Calculations on an O vacancy (charge 0; 3.5 Å into the amorphous Al2O3 from the interface; nearest its centre are Al at 1.5 Å, Al at 1.7 Å and Al at 2.3 Å) in a stack of Al2O3 film on the Ge(001) substrate with PBEsol on HSE06 geometries (remark: atoms' shifts narrowly missed their lab check; one small model of the interface) yield an initial-state Al 2p binding energy shift due to the defect, for a single atom 1.5 Å from the defect centre of 0.00 eV, an initial-state Al 2p binding energy shift due to the defect, for a single atom 1.7 Å from the defect centre of 0.33 eV, an initial-state Al 2p binding energy shift due to the defect, for a single atom 2.3 Å from the defect centre of -0.14 eV, a defect-induced O 1s XPS binding energy shift in the initial-state approximation for the one atom of the lower-valued of 2 types located 2.5 Å from the center of the defect of 0.38 eV, a defect-induced O 1s XPS binding energy shift in the initial-state approximation for the one atom of the higher-valued of 2 types located 2.5 Å from the center of the defect of 0.57 eV and an initial-state O 1s binding energy shift due to the defect, for a single atom 2.6 Å from the defect centre of 0.16 eV.